monoclinic RbCoF₄ in No. 15 / r2SCAN+U / magnetic moment 0.00 μB per atom
monoclinic CaMgAu₂ in No. 11 / r²SCAN / magnetic moment 0.00 μB per atom
KCuTi2Se4 in R-3m / r²SCAN / magnetic moment 0.00 μB per atom
monoclinic AgBi₂Se₃Cl in No. 11 / r2SCAN+rVV10 / magnetic moment 0.00 μB per atom
orthorhombic Cs₃FeO₄ in No. 42 / r2SCAN+U / magnetic moment 0.00 μB per atom
monoclinic Pb₂Ti₄O₉F₂ in No. 12 / r²SCAN / magnetic moment 0.00 μB per atom
cubic RhAl₂ in No. 225 / PBE / magnetic moment 0.00 μB per atom
MgZrS2 in P3m1 / r²SCAN / magnetic moment 0.00 μB per atom